Computed values

Crystal, Symmetry, System, Method, Result
monoclinic ordered GeSe₀.₅Te₀.₅, Cm, "neutral antisite Se on the Te sublattice (SeTe) (site 1 of 3), 36-atom cell", DFT-PBEsol, theoretical widest gap near the Fermi level 0.249 eV; theoretical gap between filled and empty levels 0.249 eV
Mo3Re, P4/mmm, -, DFT-PBEsol, elastic constant C33 493.1 GPa; elastic constant C44 129.1 GPa; Poisson's ratio (Hill average) 0.312